LaScSi (lanthanum scandium silicide) (I4/mmm) | DFT (r2SCAN) | La 5d electron count per atom (filled states): 2.2 | normalized first moment of the occupied La 5d projected density of states about EF: -1.58 eV | La 4f electron count per atom (filled states): 0.1 | normalized first moment of the occupied La 4f projected density of states about EF: -1.24 eV | Sc 3d electron count per atom (filled states): 1.7 | normalized first moment of the occupied Sc 3d projected density of states about EF: -1.45 eV
Na6W6O19(SeO3)2 (C2) | DFT (r2SCAN) | W 5d electron count per atom (filled states): 3.1 | barycentre of the filled part of the W 5d band referenced to the valence band edge Ev: -4.51 eV | Se 4p electron count per atom (filled states): 2.1 | barycentre of the filled part of the Se 4p band referenced to the valence band edge Ev: -4.61 eV | O 2p electron count per atom (filled states): 4.9 | barycentre of the filled part of the O 2p band referenced to the valence band edge Ev: -2.78 eV
ZnInON (Pmc2₁) | DFT (r2SCAN) | O 2p electron count per atom (filled states): 5.1 | barycentre of the filled part of the O 2p band referenced to the valence band edge Ev: -3.70 eV | N 2p electron count per atom (filled states): 4.5 | barycentre of the filled part of the N 2p band referenced to the valence band edge Ev: -2.19 eV
LaY3Bi4 (Cmmm) | r²SCAN+rVV10 | La 5d electron count per atom (filled states): 2.0 | La 4f electron count per atom (filled states): 0.2 | normalized first moment of the occupied La 4f projected density of states about EF: -1.41 eV | Y 4d electron count per atom (filled states): 1.9 | Bi 6s electron count per atom (filled states): 1.6 | normalized first moment of the occupied Bi 6s projected density of states about EF: -10.67 eV
Sc₈SiAs₃Te₄ (R-3m) | DFT (r2SCAN) | Sc 3d electron count per atom (filled states): 1.8 | normalized first moment of the occupied Sc 3d projected density of states about EF: -2.83 eV | Si 3p electron count per atom (filled states): 3.4 | normalized first moment of the occupied Si 3p projected density of states about EF: -2.22 eV | As 4s electron count per atom (filled states): 1.6 | normalized first moment of the occupied As 4s projected density of states about EF: -11.47 eV
C₉H₉NO₂ (P-1) | r²SCAN+rVV10 | N 2p electron count per atom (filled states): 4.2 | barycentre of the filled part of the N 2p band referenced to the valence band edge Ev: -4.92 eV
C₇H₇N₅O₂S (P-1) | r²SCAN+rVV10 | N 2p electron count per atom (filled states): 3.3 | barycentre of the filled part of the N 2p band referenced to the valence band edge Ev: -4.57 eV | S 3p electron count per atom (filled states): 1.6 | barycentre of the filled part of the S 3p band referenced to the valence band edge Ev: -6.97 eV
HfPd₆Au intermetallic (P4/mmm) | DFT (r2SCAN) | Hf 5d electron count per atom (filled states): 2.6 | normalized first moment of the occupied Hf 5d projected density of states about EF: -3.07 eV | Pd 4d electron count per atom (filled states): 9.3 | normalized first moment of the occupied Pd 4d projected density of states about EF: -2.61 eV | Au 5d electron count per atom (filled states): 9.7 | normalized first moment of the occupied Au 5d projected density of states about EF: -4.12 eV
C10H12CdN10O4S2 (P21/c) | r²SCAN+rVV10 | Cd 4d electron count per atom (filled states): 10 | barycentre of the filled part of the Cd 4d band referenced to the valence band edge Ev: -6.78 eV | C 2p electron count per atom (filled states): 2.4 | barycentre of the filled part of the C 2p band referenced to the valence band edge Ev: -5.42 eV | O 2p electron count per atom (filled states): 4.6 | barycentre of the filled part of the O 2p band referenced to the valence band edge Ev: -4.47 eV
C₁₅H₁₇Cl₂NO₂ (P-1) | r²SCAN+rVV10 | C 2p electron count per atom (filled states): 2.7 | barycentre of the filled part of the C 2p band referenced to the valence band edge Ev: -5.37 eV | H 1s electron count per atom (filled states): 0.7 | barycentre of the filled part of the H 1s band referenced to the valence band edge Ev: -5.57 eV | O 2p electron count per atom (filled states): 4.4 | barycentre of the filled part of the O 2p band referenced to the valence band edge Ev: -4.56 eV
Co2Te3 (R-3c) | DFT (r2SCAN) | Co 3d electron count per atom (filled states): 7.9 | normalized first moment of the occupied Co 3d projected density of states about EF: -2.07 eV | Te 5s electron count per atom (filled states): 1.9 | normalized first moment of the occupied Te 5s projected density of states about EF: -11.99 eV | Te 5p electron count per atom (filled states): 4.2 | normalized first moment of the occupied Te 5p projected density of states about EF: -3.84 eV
Mg4Pt (Pbam) | DFT (r2SCAN) | Pt 5d electron count per atom (filled states): 9.5 | normalized first moment of the occupied Pt 5d projected density of states about EF: -3.53 eV
K₄TlCe₃Se₈ (potassium thallium cerium selenide) (R-3m) | r²SCAN+rVV10 | Ce 4f electron count per atom (filled states): 1.1 | normalized first moment of the occupied Ce 4f projected density of states about EF: -0.47 eV | Se 4p electron count per atom (filled states): 4.8 | normalized first moment of the occupied Se 4p projected density of states about EF: -2.17 eV
Zn₂GeSiAs₄ (I-4) | DFT (r2SCAN) | Zn 3d electron count per atom (filled states): 10 | barycentre of the filled part of the Zn 3d band referenced to the valence band edge Ev: -7.02 eV | Ge 4s electron count per atom (filled states): 1.3 | barycentre of the filled part of the Ge 4s band referenced to the valence band edge Ev: -9.57 eV | Ge 4p electron count per atom (filled states): 2.4 | Si 3p electron count per atom (filled states): 2.4
K3Y3PuSe8 (R-3m) | r²SCAN+rVV10 | Se 4p electron count per atom (filled states): 4.8 | barycentre of the filled part of the Se 4p band referenced to the valence band edge Ev: -1.75 eV
CsTe₂F₉ (P-1) | r²SCAN+rVV10 | F 2p electron count per atom (filled states): 5.6 | barycentre of the filled part of the F 2p band referenced to the valence band edge Ev: -3.03 eV
MgCoNiGa intermetallic (F-43m) | DFT (r2SCAN) | Co 3d electron count per atom (filled states): 8.0 | normalized first moment of the occupied Co 3d projected density of states about EF: -1.75 eV | Ni 3d electron count per atom (filled states): 9.0 | normalized first moment of the occupied Ni 3d projected density of states about EF: -1.82 eV | Ga 4s electron count per atom (filled states): 1.4 | normalized first moment of the occupied Ga 4s projected density of states about EF: -7.25 eV
Ba₂Ni₂Zn₇ intermetallic (P-1) | DFT (r2SCAN) | Ba 5p electron count per atom (filled states): 6.0 | normalized first moment of the occupied Ba 5p projected density of states about EF: -13.97 eV | Ni 3d electron count per atom (filled states): 9.1 | normalized first moment of the occupied Ni 3d projected density of states about EF: -1.83 eV | Zn 3d electron count per atom (filled states): 10 | normalized first moment of the occupied Zn 3d projected density of states about EF: -7.44 eV
CsLiThO3 (Cmcm) | DFT (r2SCAN) | O 2p electron count per atom (filled states): 4.9 | barycentre of the filled part of the O 2p band referenced to the valence band edge Ev: -1.41 eV
Ba3Sr2Au2 (C2/m) | DFT (r2SCAN) | Ba 5p electron count per atom (filled states): 6.0 | normalized first moment of the occupied Ba 5p projected density of states about EF: -14.48 eV | Au 5d electron count per atom (filled states): 9.9 | normalized first moment of the occupied Au 5d projected density of states about EF: -4.67 eV
La₆RhIn₃ intermetallic (Pnnm) | DFT (r2SCAN) | La 5d electron count per atom (filled states): 2.1 | normalized first moment of the occupied La 5d projected density of states about EF: -1.53 eV | La 4f electron count per atom (filled states): 0.2 | normalized first moment of the occupied La 4f projected density of states about EF: -1.20 eV | Rh 4d electron count per atom (filled states): 8.2 | normalized first moment of the occupied Rh 4d projected density of states about EF: -2.70 eV
TbPdSb (terbium palladium antimonide) (P6₃/mmc) | DFT (r2SCAN) | Sb 5p electron count per atom (filled states): 3.8 | normalized first moment of the occupied Sb 5p projected density of states about EF: -3.57 eV
Ca₂MgNi₁₆ intermetallic (R3m) | DFT (r2SCAN) | Ni 3d electron count per atom (filled states): 8.9 | normalized first moment of the occupied Ni 3d projected density of states about EF: -2.07 eV
SrMg₃₀NiO₃₂ (strontium magnesium nickel oxide) (P4/mmm) | r²SCAN+U | Ni 3d electron count per atom (filled states): 8.2 | barycentre of the filled part of the Ni 3d band referenced to the valence band edge Ev: -2.51 eV | O 2p electron count per atom (filled states): 5.5 | barycentre of the filled part of the O 2p band referenced to the valence band edge Ev: -2.26 eV